Calculated properties

According to PET-MAD-S 1.6 (machine-learned potential), orthorhombic GeSi<sub>4</sub>C in Imm2, orthorhombic has an average volume per atom of 17 Å³/atom. According to PBE+D3(BJ), hexagonal NbMo<sub>2</sub>VS<sub>8</sub> in P-6m2, hexagonal has an average volume per atom of 17 Å³/atom.